Calculated properties

Formula; Space group; System; Method; Remark; Result
diiron silicide; P-3m1; -; r2SCAN meta-GGA; doubtful; "mean density of states in a window of roughly ±0.2 eV centred on E_F 0.362 states/eV per atom; spin polarization near the Fermi level 67.31 %; largest on-site spin moment 2.763 μ_B"
Sn₄SbAs₂; I-42m; (101) surface, thickness t = 5.2 Å; r2SCAN+D3(BJ); -; mean density of states in a window of roughly ±0.2 eV centred on E_F 0.516 states/eV per atom
In₈Ag; I4/mmm; -; r2SCAN+SOC; -; mean density of states in a window of roughly ±0.2 eV centred on E_F 0.421 states/eV per atom
AgAuYMg; -; (110) slab, approximately 7 Å thick, with Cu on the outermost Ag sites; HSEsol; -; mean density of states in a window of roughly ±0.2 eV centred on E_F 0.460 states/eV per atom
Zr₄N₅; I4/m; (100) surface, thickness t = 10.8 Å; MS0; -; mean density of states in a window of roughly ±0.2 eV centred on E_F 0.153 states/eV per atom
Ir₂SrGe₂; I4/mmm; -; r2SCAN-L; -; mean density of states in a window of roughly ±0.2 eV centred on E_F 0.249 states/eV per atom
CuNi₂Co; R-3m; (11-20) surface, thickness t = 4.9 Å; HSE06 hybrid DFT; doubtful: the run may have ended in a false, metastable or unconverged electronic or spin state; "mean density of states in a window of roughly ±0.2 eV centred on E_F 0.276 states/eV per atom; spin polarization near the Fermi level 20.56 %; largest on-site spin moment 2.280 μ_B"
Co3Pt; I4/mmm; (100) surface, 5.4 Å film; HSE06 hybrid DFT; doubtful: the cells may be in different spin or electronic states, so their differences needn't come from the stated change; "mean density of states in a window of roughly ±0.2 eV centred on E_F 0.284 states/eV per atom; spin polarization near the Fermi level -13.76 %; largest on-site spin moment 2.391 μ_B"
IrRu₅Ti₆; Immm; (001) surface, thickness t = 19.4 Å; r2SCAN+SOC; -; mean density of states in a window of roughly ±0.2 eV centred on E_F 0.476 states/eV per atom
Nb₂TiZrN₄; P3m1; (11-20) surface, thickness t = 7.5 Å; MS-B86bl; -; mean density of states in a window of roughly ±0.2 eV centred on E_F 0.567 states/eV per atom
Ir₂Nb; I4₁/amd; (001) surface, thickness t = 12.0 Å; DFT-LDA; -; mean density of states in a window of roughly ±0.2 eV centred on E_F 0.745 states/eV per atom
U₂SbN₂; I4/mmm; (101) surface, thickness t = 7.3 Å; DFT (PBEsol); -; "mean density of states in a window of roughly ±0.2 eV centred on E_F 1.668 states/eV per atom; spin polarization near the Fermi level 99.12 %; largest on-site spin moment 1.251 μ_B"